{"formula": "InFeNd4", "sg": "F-43m, #216", "xc": "GGA-PBE", "a [angstrom]": 13.89}